{"formula": "hydroxylated wurtzite ZnO(0001), with 5.6 bridging OH per nm²", "case": "surface O atom (bonded to Zn, and to Si of the adsorbate; accepting an H bond from O; 0.6 Å above the adsorbate-free surface's top heavy atom) beside reacted SiH4 (split into SiH3 (on O) and H (on Zn)), coverage 0.92 per nm²", "xc": "r2SCAN ΔSCF on r2SCAN+rVV10 geometries", "remark": "its lab check passed, but had no case like this; the slab has an unscreened polarization field; the slab's own field lowers the top's lines by roughly 0.2 eV against the substrate's; other products may be lower", "O 1s binding energy (referenced to the vacuum level of the adsorbate-free surface, calibrated to one measured line) [eV]": 533.51, "binding energy offset of the oxygen 1s photoemission peak from the substrate's own peak [eV]": 0.23, "O 1s CLS in the initial-state approximation, relative to the substrate peak [eV]": -0.74}
{"formula": "N_O near the interface of the SiO2-capped polar faces of GaN", "case": "1.2 Å into the amorphous SiO2 from interface 2, the N face, (000-1), of GaN against SiO2, at a site bonded to 2 Si, Fermi level at the VBM of GaN, against N2 molecules and O2 molecules", "xc": "HISS", "remark": "one site in one model; not checked against measurements", "formation energy (q = 0) [eV]": 4.17, "formation energy (q = -1) [eV]": 6.28}
{"formula": "a-HfO2 on a-InGaZn4O7", "case": "O atom (bonded to 3 Hf at 2.08 to 2.10 Å; 5.4 Å into the amorphous HfO2 from the interface) in a stack", "xc": "HSE06 ΔSCF", "remark": "atoms' shifts narrowly missed their lab check; one small model of the interface", "O 1s CLS vs. mean BE inside a-HfO2 [eV]": 0.09}
{"formula": "amorphous mixed oxide of indium, gallium and zinc in the atomic proportions 2:3:1", "case": "In atom (bonded to 6 O; 2.66 Å from the defect) at interstitial H (charge -1; as a hydroxyl; nearest metals Ga at 2.5 Å, In at 2.7 Å, Ga at 2.9 Å, In at 2.9 Å and Ga at 3.1 Å)", "xc": "LAK on r2SCAN geometries", "remark": "such values missed their lab check, which had only other elements; a learned potential made the glass; metals trap two of the electrons, and in HSE06 such forms are almost never as stable as charge +1", "¹¹⁵In NQCC (C_Q) [MHz]": -184}
{"formula": "Cr at the Σ3 (112)[1-10] symmetric tilt grain boundary in fcc Cu", "case": "one solute atom per 0.63 nm²", "xc": "PBEsol", "remark": "the same calculation in r2SCAN missed its lab check", "minimum segregation energy over all sites, relative to a substitutional site in bulk Cu (negative if bound) [eV]": -0.09}
{"formula": "the reaction (Cp)* → cyclo[CCHCHCHCH]* + H* on Si-terminated MnP-type RhSi(011) (axes b < a < c) precovered with 12.6 Si per nm²", "case": "1.58 nm² cell", "xc": "r2SCAN+rVV10//rev-vdW-DF2", "remark": "not checked against measurements; the surface itself rearranges; the search may have missed a lower arrangement of the layer", "energy of reaction with all species adsorbed separately [eV]": -0.07}
{"formula": "Re", "sg": "P63/mmc", "case": "free-standing 2.95 nm thick (10-11) film, 28 atomic layers, both faces Re-terminated and cut 0.35 Å above the next layer", "xc": "RPBE on rescaled r2SCAN geometries", "electronic density of states at the Fermi energy, N(EF) [states/(eV atom)]": 0.849}
{"formula": "cubic tantalum (Ta)", "sg": "Im-3m, #229", "case": "Pd_Ta at the 1/2⟨111⟩ screw dislocation, 1/2⟨111⟩ dislocation, line along ⟨111⟩, one defect every 8.5 Å along the dislocation", "xc": "PBEsol", "dNN(Pd) in the bulk [Å]": 2.84, "Lowdin charge of Pd, bulk [e]": 0.38}
{"formula": "alpha-cristobalite SiO2 (101) surface carrying 4.9 × 10¹⁴ single silanols/cm²", "case": "band of the C-O stretch of O bonded to C and Hf (mixed with the Hf-O stretch of O bonded to C and Hf; one mode per cell) at the reacting site after the step O-HfCl3* + tBuOH → O-HfCl2(OtBu)* + HCl (earlier: HfCl4 binds at O-H and loses Cl as HCl), computational cell 1.6 nm² in area", "xc": "rev-vdW-DF2", "remark": "not checked against measurements; the product may have lower forms", "IR intensity per cell from the dynamic dipole normal to the surface [km/mol]": 79}
{"formula": "reaction NH* → H* + N* on Al/Co-terminated CoAl(110) precovered with 6.6 Al(CH3) per nm²", "case": "slab area 0.91 × 10⁻¹⁴ cm² per cell", "xc": "r2SCAN+rVV10//rev-vdW-DF2", "remark": "the same calculation in rev-vdW-DF2 missed its lab check on clean surfaces' barriers; an adsorbed state may be short-lived; the barrier may be too high, as the path starts above the reactants' lowest state; the layer rearranges into a higher form than its reference, and a lower one may exist; the slab's lower magnetic state isn't used", "activation energy from the adsorbed reactant [eV]": 1.87}
{"formula": "Ge-N bond breaking at the oxidized surface of germanium nitride (modeled by the cluster GeF3-NH2) by an aqueous F⁻ etchant", "case": "3 extra explicit H2O, [etchant] = 1 M, associative pathway", "xc": "ωB97M-V/SMD//B3LYP-D4", "remark": "this method missed its lab check; no saddle was found, so a constrained structure stands in for it", "electronic energy of the first transition state (Ge-O bond formation) relative to the separated reactants [kJ/mol]": -30.4}
{"formula": "the aqueous cleavage of the Si-N bond of Si(NHSiH3)F2-NHSiH3 (a cluster model of silicon nitride) by H2PO4⁻", "case": "3 further explicit waters, etchant at 1 mol/L, an alternative to the lowest path found, associative path", "xc": "r2SCAN-D4/SMD//B3LYP-D4", "remark": "this method missed its lab check; ωB97M-V's Si-N barriers are far below those from measured etch rates", "activation free energy at 25 °C (largest rise from the reactants or any earlier minimum) [kJ/mol]": 37.7}
{"formula": "an extra C atom in amorphous Ir45Ta55", "case": "mean over cells, no tunneling", "xc": "PBEsol + harmonic transition-state theory on rescaled r2SCAN geometries and vibrations", "remark": "not checked against measurements; for H in metallic glasses such barriers are mostly above the measured ones; a learned potential made the glass; may be off by several orders of magnitude", "decimal logarithm of diffusivity D in m²·s⁻¹ at T = 25 °C": -52.1, "decimal logarithm of diffusivity D in m²·s⁻¹ at T = 100 °C": -43.0, "decimal logarithm of diffusivity D in m²·s⁻¹ at T = 400 °C": -26.7}
{"formula": "N_O near the a-HfO2/a-In3GaZn2O8 interface", "case": "site in the amorphous HfO2 film, 0.5 Å off interface 1, bonds to 2 hafnium, 1 indium and 1 zinc", "xc": "HSE06", "remark": "one site in one model; this method missed its lab check", "a_iso (14N, atom with the most spin, q = +2) [MHz]": 26.0}
{"formula": "monolayer of MoS2, then modified (S replaced by 2 O: 8.6 per nm²)", "case": "recoil ejection of MoO from the surface, MoO with its bridging ligands kicked collectively along the outward normal, 3 Mo–S + 3 Mo–O + 1 O–Mo bonds to the surface, Mo depth 3.35 Å below the top atom, cell area 1.40 nm², 0 K", "xc": "HSE06 on r2SCAN geometries", "remark": "not checked against measurements", "energy cost of removing a neutral MoO group with both fragment and surface held rigid [eV]": 12.88}
{"formula": "reaction AlH(CH3)2* → AlH(CH3)* + CH3* on Al/Rh-terminated RhAl(110) precovered with 11.9 F per nm²", "case": "slab area 1.01 × 10⁻¹⁴ cm² per cell", "xc": "harmonic transition-state theory on optB88-vdW//rev-vdW-DF2", "remark": "the same calculation in rev-vdW-DF2 missed its lab check on clean surfaces' barriers; the layer has a lower arrangement that the search missed; the surface itself rearranges; may include a further rebuilding of the surface; may be too fast, as any rise to the separated fragments isn't counted", "common logarithm of the reaction probability per surface collision from the gas phase at 300 °C, layer blocking not included": 0.0}
{"formula": "alpha-aluminum oxide", "case": "germanium-vacancy pair (Ge(Al)–V(O)), μ_tot(q = +3) = 0 μB, μ_tot(q = +2) = 1 μB, q = +3 in a metastable atomic configuration", "xc": "HSE06", "remark": "one charge is never the lowest (negative U); the pair isn't bound at some charges", "total mass-weighted distortion ΔQ (+3/+2) [amu^½ Å]": 2.83, "maximum atomic displacement between charge states +3 and +2 [Å]": 0.28}
{"formula": "Zn0.67Mg0.33O, layered hexagonal, buckling suppressed by constraint, Y dopant on 12.5% and compensating V_cation on 6.25% of cation sites", "case": "cell and ions relaxed to zero stress, single Zn23Mg16Y6O48 SQS cell", "xc": "LDA", "remark": "not checked against measurements", "unit-cell edge length a [Å]": 3.472, "c-axis lattice constant [Å]": 4.371}
{"formula": "bromellite (beryllium oxide)", "case": "substitutional arsenic impurity at the oxygen site, defect charge of -1", "xc": "PBEsol (partly with r2SCAN force constants) + T-matrix", "remark": "not checked against measurements; the defect's scattering is probably a little low; a charged defect's resonance can depend on the cell's size; the change in the bonds probably reaches beyond the atoms calculated", "lowest resonance frequency of phonon scattering from scattering phase shifts, sharp and broad resonances alike [THz]": 5.1}
{"formula": "cyclo-CCHCHCHCH–Ni adsorbed on the Al termination of Ni2Al3(10-11)", "xc": "rev-vdW-DF2", "net Bader charge of the adsorbate [e]": -2.42, "ΔΦ (after minus before adsorption) at one adsorbate per 1.21 nm² [eV]": 0.02, "ω_max of the adsorbate (harmonic) [1/cm]": 3141}
{"formula": "extra bismuth atom in porous organosilicate glass (SiCOH) with a 2:3 methyl-to-Si ratio", "case": "q = +2 e, Fermi level in mid-gap, arithmetic mean over the global-minimum sites of the cells", "xc": "DD-PBE0 on r2SCAN geometries", "remark": "not checked against measurements; the glass is a bond-switching model", "formation energy with μ_Bi set to the energy of an isolated Bi atom [eV]": 1.96}
{"formula": "a-In-Zn-O (cation ratio In:Zn = 1:2)", "case": "O atom (bonded to 2 In and 2 Zn; 2.53 Å from the defect) at interstitial H (charge +1; as a hydroxyl; nearest metals Zn at 2.3 Å, In at 2.5 Å, In at 2.6 Å, In at 2.8 Å and In at 2.9 Å)", "xc": "LAK on r2SCAN geometries", "remark": "such values missed their lab check; a learned potential made the glass", "¹⁷O quadrupolar coupling constant C_Q [MHz]": 2.23}
{"formula": "amorphous Si2N2O with 1.7 NH2, 3.4 OH and 3.4 NH per nm²", "case": "etch step (*NH)2(*O)SiF + H2O(g) → (*NH)2SiF(OH) + *OH (H2O breaking the Si-O back bond), at the Si that starts bonded to F at 1.59, O at 1.64, N at 1.69 and N at 1.71 Å, whose 1.64 Å bond breaks, 1.18 nm² cell", "xc": "HSE06-D3(BJ)//r2SCAN+rVV10", "remark": "not checked against measurements; one patch of a glass that a learned potential made; one site of one small amorphous model; the surface is metastable, as it has a lower form", "E_ads = E(surface + reactant) − E(surface) − E(reactant) [eV]": -0.54}
{"formula": "H-adsorbed GaAs(110) (θ = 13.3 H/nm², initially adsorbate-free surface)", "case": "reaction H(g) → H(surface), periodic surface cell, 1.35 nm² in area", "xc": "r2SCAN+rVV10", "remark": "this method missed its lab check on metals; a rebuilt layer, which a real surface needn't reach", "average reaction energy from zero to this coverage [eV]": -2.33}
{"formula": "germanium (Ge)", "case": "fluorine-oxygen pair (F(i)–O(i)), at the measured lattice, charge -1, Cs symmetry, local vibrational mode: the highest of 2, an asymmetric Ge-O-Ge stretch", "xc": "r²SCAN", "remark": "the cell may be too small", "harmonic frequency ω [1/cm]": 818, "harmonic mode frequency ω (64-site supercell, Brillouin zone sampled at one point) [1/cm]": 821, "harmonic vibrational frequency with ¹⁸O substituted for ¹⁶O at the defect O atom [1/cm]": 776}
{"formula": "Ta at an Ni site in a-Ni50Ta50", "case": "site average", "xc": "r²SCAN", "remark": "not checked against measurements; a learned potential made the glass; some hops end in hardly any well; only 1 site gave a value; sites were chosen for an easy hop of the host's atom", "energy barrier for hopping into an adjacent Ni vacancy [eV]": 2.93}
{"formula": "the gas-phase protolysis BBr3 + (CH3)2NNH2 → BBr2NHN(CH3)2 + HBr", "xc": "ωB97M-V//ωB97X-D3(BJ)", "remark": "this method missed its lab check on activation energies", "enthalpy barrier at 298 K with respect to the free reactants on the singlet potential energy surface [kJ/mol]": -10.9}
{"formula": "amorphous C96H54 (a-C:H, [H] = 36 at.%)", "case": "reaction C=C + HCl → C(Cl)-CH of one molecule with one C=C bond, at one 1.37 Å bond picked for a low product, with the attacked C bonded to 1 H and 2 C, and the double bond's other C to 3 C at angles of 108° and 127° to the bond, at the transition state", "xc": "r2SCAN+rVV10", "remark": "the glass is a bond-switching model; the highest of 2 saddles", "imaginary vibrational frequency with the remaining glass atoms frozen [1/cm]": 281, "distance from the attacked C to the double bond's other C [Å]": 1.50, "r(C_attacked–Cl_molecule) [Å]": 2.39, "distance d(Cl–H) between the molecule's Cl and the H being transferred [Å]": 2.47, "distance from the double bond's other C to the transferred H [Å]": 1.15}
{"formula": "aluminum nitride (AlN)", "case": "oxygen-titanium pair (O(N)–Ti(Al)), lowest-energy configuration for each charge state", "xc": "HSE06", "remark": "not checked against measurements", "minimum principal component of the elastic dipole tensor, charge state +1, Fermi level at the valence band maximum (positive for expansion) [eV]": 3.1, "P2 (principal elastic dipole components ordered P1 ≤ P2 ≤ P3, positive = expansive), q = +1, EF = E_VBM [eV]": 4.0, "maximum eigenvalue of the elastic dipole tensor Pij for q = +1 and EF = E_VBM (positive = expansive) [eV]": 6.4}
{"formula": "(0001)-oriented wurtzite AlN between short-circuited titanium-terminated TiN(111) electrodes", "case": "8 cation planes thick, rock-salt TiN strained to fit the film, abrupt single-domain model, with 1/3 N added for each outermost cation at its top interface, polarized away from the top interface, at the interface that the polarization points away from", "xc": "r2SCAN+rVV10", "remark": "not checked against measurements", "distance between the film's outermost cation plane and the first electrode plane [Å]": 2.57, "buckling of the interfacial electrode plane [Å]": 0.00, "net charge of the nearer electrode half by Bader partitioning, normalised to interface area [e/nm²]": 9.90, "mean N Bader charge (outermost N sites of the film) [e]": -2.00, "z(outermost N) − z(outermost cations) in the film (z pointing outward) [Å]": 2.13}
{"formula": "the gas-phase protolysis RuO(OH)2F2 + H2O → RuO(OH)3F + HF", "xc": "r2SCAN-D4//ωB97X-D3(BJ)", "remark": "the same calculation in ωB97M-V missed its lab check on activation energies", "enthalpy barrier at 298 K with respect to the free reactants on the singlet potential energy surface [kJ/mol]": 1.7}
{"formula": "reaction Ru(Me-amd)2(CO)2* → Ru(Me-amd)2(CO)* + CO* on Ru(10-15) precovered with 5.9 O per nm²", "case": "1.69 nm² cell, Me-amd: N,N'-dimethylacetamidinate", "xc": "harmonic transition-state theory on RPBE//rev-vdW-DF2", "remark": "the layer rearranges into a higher form than its reference, and a lower one may exist; the search may have missed a lower arrangement of the layer; only an estimate, as no saddle converged; may be too fast, as any rise to the separated fragments isn't counted; the reactant is unbound in this method, so this means little", "log10(k1/s⁻¹), forward step, T = 200 °C": 9.6, "log10(k1/s⁻¹), forward step, T = 300 °C": 10.3, "log10(k1/s⁻¹), forward step, T = 400 °C": 10.7}